Simulation summary

DD-RSH-CAM run on wurtzite InN (space group P63mc), Sr on In's site (remark: an unsure finite-size correction; this method missed its lab check) finished: (1+/0) thermodynamic transition level above the valence band edge = 0.30 eV, (1+/0) thermodynamic transition level below the conduction band edge = 0.38 eV
TASK run on H-decorated Au_Si near the (001) Si–SiO₂ interface, d_int = 3.6 Å (in Si, from interface #1) (remark: one site in one model; not checked against measurements) finished: energy of the 0/-1 charge transition level above the valence-band maximum of silicon = 0.72 eV
HSE06 on r2SCAN geometries run on amorphous Y₂O₃ with one added Ga atom, in charge state +3, EF = (E_VBM + E_CBM)/2, averaged over the most favourable site per cell (remark: not checked against measurements; a learned potential made the glass) finished: solution energy relative to a free Ga atom = -4.36 eV
r2SCAN+rVV10 run on Sr-Ge codoped zincblende GaN with 25% and 25% of the cations replaced, respectively, σ = 0, single SQS configuration, Ga₂₄Sr₁₂Ge₁₂N₄₈ finished: effective coordination number (ECN) of Ga = 3.6, d_mean(Ga), bond length = 1.958 Å, effective coordination number (ECN) of Ge = 3.8, d_mean(Ge), bond length = 1.887 Å, effective coordination number (ECN) of Sr = 4.0, d_mean(Sr), bond length = 2.407 Å
harmonic transition-state theory on r2SCAN+rVV10//rev-vdW-DF2 run on the reaction CH3CH2CH3* → CH3CH2CH2* + H* on Si-terminated Mo5Si3(110) (remark: the same calculation in rev-vdW-DF2 missed its lab check on barriers) finished: log10(k1/s⁻¹), forward step, T = 200 °C = 2.0, log10(k1/s⁻¹), forward step, T = 300 °C = 3.6, log10(k1/s⁻¹), forward step, T = 400 °C = 4.8, log10 of the reverse rate constant in s⁻¹ at 300 °C, per site at unit coverages = 1.5, log10 of the reaction probability per gas-surface collision at 300 °C = -8.6
r2SCAN + one-dimensional multiphonon theory with HSE06 coupling run on MgO, Mn substituting for Mg, total magnetic moment 4 μB for q = +1 and 5 μB for q = 0 (remark: from an extrapolated curve; other routes probably dominate; such values missed their lab check badly, and real capture can be far faster) finished: σn (direct multiphonon, 300 K, q = +1) = 1.6e-21 cm², direct NMP hole capture cross section, 300 K, charge state 0 = 1.5e-20 cm²
r2SCAN run on polar orthorhombic (Pca21) HfO2 with Sr on 3.12% of the cation sites, compensating vacancies on 1.56% of the O sites and uncompensated vacancies on 1.56% of the O sites, stress-free, one quasi-random Hf31SrO62 cell (remark: not checked against measurements) finished: mean static dielectric constant at fixed strain = 21.9, orientationally averaged ε∞ = 4.81, long-axis (a) static dielectric constant, strain-clamped = 19.4, static dielectric constant along b at fixed strain = 23.3, static k value along the polar c axis at fixed strain = 22.9
LDA + Kubo-Greenwood on PBEsol geometries run on LaSi2 (space group I41/amd), randomly placed Si vacancies, 6.2 per 100 lattice sites, or 9% of the Si sites, atoms at rest, averaged over directions (remark: from only one cell) finished: residual electrical resistivity = 87.9 uOhm cm, ratio of residual resistivity ρ0 to defect content = 14 μΩ cm per % of sites
HISS run on Si dangling bond (backed by one Ge, one O and one Si) near the interface of HfO₂/SiO₂ on Si₀.₅Ge₀.₅(001) strained to Si, 0.7 Å into the Si0.5Ge0.5 from interface 1, the upper (001) face of Si0.5Ge0.5 against SiO2, total charge 0, reaction: Si-H → H in one of that atom's back bonds (remark: one path at one site in one model; the end is hardly a minimum; the same calculation in HSE06 missed its lab check) finished: back-reaction barrier, Eb,rev = 0.06 eV, energy difference between final and initial states, E_f − Ei = 2.36 eV
rev-vdW-DF2 run on surface reaction Si₃H₈* → SiH₃SiH₂SiH₂* + H* on silicon-terminated tetragonal MoSi₂(112) precovered with 1.8 C₆H₆/nm², 1.65 nm² of surface per periodic cell (remark: this method missed its lab check on clean surfaces' barriers) finished: activation barrier relative to the adsorbed reactant = 0.74 eV
RPBE on rescaled rev-vdW-DF2 geometries run on θ-CuAl₂(001) slab with one Nb atom substituted at the Cu site 1.0 Å below its Al-terminated surface (remark: the same calculation in rev-vdW-DF2 missed its lab check on pure metals) finished: substitution energy E_sub (Nb on the Cu site, elemental solid reference states) = 0.80 eV
r2SCAN run on B₂Zr (space group #191), AlB₂-type, uniaxial tension along [2-1-10], other stress components relaxed finished: volume strain εV in tension at ε = 1% = 0.7 %, volume strain εV in tension at ε = 2.5% = 1.7 %, volume strain εV in tension at ε = 5% = 3.5 %, volume strain εV in tension at ε = 7.5% = 5.4 %, volume strain εV in tension at ε = 10% = 7.2 %
ωB97M-V/C-PCM//B3LYP-D4 run on the aqueous oxidation of the Ge-Ge bond of Ge(GeH3)2(OH)-GeH3 (a cluster model of germanium) by peracetic acid with HF, 3 further explicit waters, etchant at 1 mol/L, its parts already together, multistep oxidation (remark: this method missed its lab check) finished: ΔG(separated reactants → reactant complex) at 25 °C = 16.3 kJ mol⁻¹, Gibbs energy of the addition intermediate at 25 °C measured from the isolated reactants = 16.9 kJ mol⁻¹, Gibbs free energy of the product complex relative to the separated reactants at 25 °C = -344.3 kJ mol⁻¹
r2SCAN+rVV10 run on BiSbTe₃ (space group #10), Ru substituting for Sb, ordered phase of the alloy (remark: the spin is unsure) finished: number of unpaired electrons in the 0 charge state = 1, number of unpaired electrons in the -1 charge state = 0.0, m_loc(Ru), q = 0, PAW-sphere projection = 0.47 Bohr magnetons
TASK run on an Al vacancy near the interface of Al2O3 on Al0.25Ga0.75N(0001), 0.8 Å into the Al0.25Ga0.75N from interface 1, the Ga face, (0001), of Al0.25Ga0.75N against Al2O3, at a site bonded to 3 N + 1 O (remark: one site in one model; a metastable level in HSE06; includes a wider rearrangement of the stack; not converged with the cell's size; a broken-symmetry spin state; the same calculation in HSE06 missed its lab check) finished: thermodynamic charge transition level ε(+1/0) referenced to the Al₀.₂₅Ga₀.₇₅N valence band maximum = 2.14 eV
r2SCAN run on In-Ga-Zn oxide (amorphous, 1:1:4 metal atomic ratio), Ga atom (bonded to 4 O; 3.71 Å from the defect) at an O vacancy (charge 0; the missing O was bonded to 1 Ga and 2 Zn; nearest metals Ga at 1.5 Å, Zn at 1.7 Å, Zn at 2.2 Å, Zn at 3.1 Å and Zn at 3.2 Å) (remark: such values missed their lab check; a learned potential made the glass) finished: C_Q (e²qQ/h) of ⁷¹Ga = 14.7 MHz, EFG asymmetry parameter η = 0.83
ωB97M-V with measured sublimation enthalpies run on reaction Ir(cod)Cp(g) + 2 chd(g) → Ir(s) + 3 C6H6(g) + 7/2 C2H2(g) + 4 H2(g), chd: 1,3-cyclohexadiene, cod: 1,5-cyclooctadiene (remark: this method missed its lab check) finished: enthalpy of reaction at 298 K = 6.75 eV
HSE06 run on interstitial oxygen near the interfaces of SiO₂ on the polar basal faces of 4H-SiC, 4.6 Å into 4H-SiC from interface 1, Si face (0001) of 4H-SiC against SiO₂, bonded to 1 C + 1 Si at charge 0 and to 3 Si at charge -2 (remark: one site in one model; a metastable level; a charge may be bound only by the small cell; this method missed its lab check; includes rebonding) finished: optical transition level for charge -2 → -1 above EV of 4H-SiC = 0.69 eV, ionic relaxation energy in charge state -1 after a vertical transition from charge state -2 = 1.67 eV, total mass-weighted displacement, -1/-2 = 7.8 amu^½ Å
r2SCAN run on NNb₂ (space group #162), F in an interstitial position, another low-energy site, F with 6 Nb and 2 N neighbors, 2.17 Å from the nearest ideal Nb lattice position finished: lowest of the three local vibrational mode energies of F (host atoms fixed) = 26 meV, second-lowest of the three local vibrational mode energies of F (host atoms fixed) = 26 meV, highest vibrational mode energy ħω of F (host atoms fixed) = 45 meV
PBE0-D3(BJ)/SMD//B3LYP-D4 run on the aqueous cleavage of the Si-Br bond of Si(SiH3)3-Br (a cluster model of silicon after a halogen's etch) by HF2⁻, 3 further explicit waters, etchant at 1 mol/L, associative path (remark: this method missed its lab check; rough, as its top isn't a saddle) finished: Gibbs free energy barrier at 25 °C (largest rise from the reactants or any preceding minimum) = 27.4 kJ mol⁻¹, log10(k_Eyring/s⁻¹) per bond at 25 °C with 1 mol/L etchant = 8.0
HSE06 on r2SCAN geometries run on In-Ga-Zn oxide (amorphous, 5:1:3 metal atomic ratio), O atom (bonded to 2 In and 1 Zn; 3.04 Å from the defect) at interstitial H (charge -1; as a hydroxyl; nearest metals Zn at 2.4 Å, Zn at 2.5 Å, In at 2.7 Å, In at 3.0 Å and Zn at 3.1 Å) (remark: such values missed their lab check; a learned potential made the glass; it may ionize in a larger cell; metals trap two of the electrons, and in HSE06 such forms are almost never as stable as charge +1) finished: ¹⁷O quadrupolar coupling constant C_Q = 4.38 MHz
HSE06 ΔSCF on r2SCAN geometries run on zincblende SZn, defect pair of Cl substituting for S and Na substituting for Zn, charge 0, atom: Na with 1 Cl at 2.55 Å and 3 S at 2.56 Å, part of the defect (remark: such values missed their lab check, which had only other elements) finished: Na 1s XPS chemical shift vs. Na on the Zn site (q = -1) = 0.96 eV
ωB97X-D3(BJ) run on the gas-phase ligand exchange Ir(cod)Cp + AlCl3 → Ir(cod)Cl + AlCpCl2, cod: 1,5-cyclooctadiene finished: reaction entropy ΔSr (298 K, 1 bar) = 35.7 J/(mol K), ΔZPE of reaction = -0.9 kJ mol⁻¹
r2SCAN run on IrSi (space group #62), Pd substituting for Ir finished: net Bader charge of palladium = -0.56 e, Pd site moment, m(Pd) = 0 Bohr magnetons, defect relaxation volume = 0.9 Å3, minimum Pd-Si distance = 2.44 Å, minimum Pd-Ir distance = 2.79 Å
rev-vdW-DF2 run on subsurface F interstitial in Ru(0001), fluorine overlayer of 5.2 atoms/nm² (3 per cell), most loosely bound atom at its most stable interstitial site 2.15–4.3 Å deep, others left adsorbed (remark: this method missed its lab check on pure metals; metastable, as a structure with a displaced host atom lies lower) finished: energy relative to adsorbed F = 6.34 eV
r2SCAN run on amorphous Ga-Zn-O with Ga:Zn = 1:2, O atom (bonded to 1 Ga and 2 Zn; 3.57 Å from the defect) at an O vacancy (charge +2; the missing O was bonded to 1 Ga and 2 Zn; nearest metals Ga at 1.9 Å, Zn at 2.6 Å, Zn at 3.0 Å, Ga at 3.0 Å and Zn at 3.6 Å) (remark: not checked against measurements; a learned potential made the glass; without the cell's charged background, about 0.2 eV higher per unit of positive charge; with the core hole its sign may differ) finished: initial-state O 1s core-level shift (CLS) from the mean O binding energy in the defect-free film = -0.58 eV, initial-state O 1s core-level shift (CLS) from the same atom's binding energy in the pristine structure = -0.46 eV
HSE06 on r2SCAN geometries run on amorphous InGaZnO4, H atom (neighbours Ga at 1.70 Å (which has 5 O), In at 1.88 Å (4 O); nearest O at 2.31 and 2.37 Å) at an O vacancy with one H 2.9 Å away (charge 0; as H on metal; the missing O was bonded to 3 In and 1 Ga; the metals nearest to the vacant site are In at 1.8 Å, In at 2.2 Å, Ga at 2.2 Å, In at 3.4 Å and In at 3.6 Å) (remark: a learned potential made the glass; it may ionize in a larger cell; this form is never the stable one in HSE06) finished: Ns↑ − Ns↓ in the atom's PAW sphere = 0.036 electrons
rev-vdW-DF2//r2SCAN+rVV10 run on H-terminated Si(111) (one H per surface Si atom), etch step (*Si)SiI3 + HI(g) → *SiH + SiI4(g) (HI breaking the last Si-Si back bond), computational cell spanning 1.15 nm² in the surface plane (remark: not checked against measurements) finished: reactant adsorption energy (negative if bound) = -0.27 eV, reaction energy ΔEr (free reactants → free products) = -0.20 eV
harmonic transition-state theory on r2SCAN+rVV10//rev-vdW-DF2 run on NiI₂* → NiI* + I* on the Ni/Si-terminated NiSi(010) surface (lattice parameters b < a < c) (remark: the same calculation in rev-vdW-DF2 missed its lab check on barriers) finished: log10(k1/s⁻¹), forward step, T = 200 °C = 11.7, log10(k1/s⁻¹), forward step, T = 300 °C = 11.8, log10(k1/s⁻¹), forward step, T = 400 °C = 11.9, log10 of the reverse rate constant in s⁻¹ at 300 °C, per site at unit coverages = 9.2
RPBE//rev-vdW-DF2 run on SiH₄* + I* → SiH₃* + HI* at the Si-terminated (10-12) facet of NbSi₂ with 5.2 I per nm² already preadsorbed, 1.53 nm² of surface per periodic cell (remark: the layer rearranges into a higher form than its reference, and a lower one may exist; the barrier may be too high, as the path starts above the reactants' lowest state) finished: barrier height from the separately adsorbed reactants = 2.39 eV
r2SCAN run on Al₃Sc (space group #221), L12 phase, under P = 4 GPa, shear on the (111) plane in the [11-2] direction, remaining stress components relaxed, shear stress and strain referred to the hydrostatically compressed state finished: interatomic distance of the most elongated Al-Sc neighbor pair at 17.5% applied shear strain = 3.145 Å, interatomic distance of the most elongated Al-Sc neighbor pair at 19.8% applied shear strain = 3.188 Å, interatomic distance of the most elongated Al-Sc neighbor pair at 21% applied shear strain = 3.211 Å, interatomic distance of the most elongated Al-Sc neighbor pair at 22.8% applied shear strain = 3.243 Å, interatomic distance of the most elongated Al-Sc neighbor pair at 24.5% applied shear strain = 3.272 Å
HSE06 run on HfO₄Zr (space group #7), defect pair of Sr substituting for Hf and Sr substituting for Hf, polar orthorhombic phase, Hf and Zr in alternate (001) planes, charge -1, spin 1/2, about C1 symmetry, nucleus: Hf with 7 O at 2.04 to 2.28 Å, 3.11 Å from the atom with the most spin (remark: this charge is never the stable one) finished: site spin magnetisation (Voronoi-cell integration) = -0.004 electrons, d-orbital spin population in the atom's PAW sphere = -0.003 electrons